DFT results

BaCaNi3Ge2 (space group Pmma) | r2SCAN meta-GGA | absorptive part of the interband relative permittivity at 0.5 eV: 45 | absorptive part of the interband relative permittivity at 0.75 eV: 38 | absorptive part of the interband relative permittivity at 1 eV: 31 | absorptive part of the interband relative permittivity at 1.25 eV: 27 | absorptive part of the interband relative permittivity at 1.5 eV: 21 | absorptive part of the interband relative permittivity at 2 eV: 12